Computed values

compound & space group & system & theory & remark & result \\
\hline
Ti2Sn & P63/mmc, No. 194 & - & r2SCAN+D3(BJ) & - & density of states within about 0.2 eV of the Fermi level 0.452 states/eV per atom \\
Sr2AgAs & Fm-3m, No. 225 & - & r²SCAN & without LO-TO splitting & top optical phonon 124 cm-1 \\
ordered Ta4Al0.5Ga0.5Ge & P422, No. 89 & +2.4% biaxial strain in the (001) plane & r²SCAN & - & density of states within about 0.4 eV of the Fermi level 0.564 states/eV per atom; energy relative to the unstrained cell 23.08 meV/atom; mean in-plane stress, positive in tension 8.924 GPa \\
In2B2PSb3 & R3m, No. 160 & - & HSE & - & calculated band gap 0.00 eV \\